DFT results

1. F₉SbSn₃ (space group Pbcm): hybrid DFT (HSE06) calculated VBM–CBM gap 4.5 eV
2. Y₃BiSe₆ (yttrium bismuth selenide) (space group P2₁/m): r2SCAN+rVV10 formation enthalpy -1.7 eV atom⁻¹
3. Ti6IrIn (space group Pm-3): DFT (r2SCAN) 5p orbital population per In atom (occupied states) 2.8, indium 5p band centre (filled states only, Fermi level at zero) -2.48 eV
4. Ni₂InSn intermetallic (space group Pmm2): DFT (r2SCAN) (remark: metallic, and in good metals electrons carry most of the heat) B/G ratio 2.34, P-wave velocity VP 4.74 km/s, shear-wave speed cs 2.48 km/s, average elastic wave velocity vm 2.77 km/s, θD 321 K, minimum lattice thermal conductivity κ_min 0.82 W/(m·K)